Simulation summary

When a Zn atom (bonded to 4 O; 3.51 Å from the defect) at interstitial H (charge -1; as a hydroxyl; nearest metals Ga at 2.4 Å, Zn at 2.6 Å, In at 2.8 Å, Ga at 3.1 Å and Zn at 3.3 Å) in a-InGaZnO4 is calculated with LAK on r²SCAN geometries (remark: such values missed their lab check; a learned potential made the glass; metals trap two of the electrons, and in HSE06 such forms are almost never as stable as charge +1; includes a lasting rearrangement of the glass), the ⁶⁷Zn quadrupole coupling constant (C_Q) is 33.0 MHz.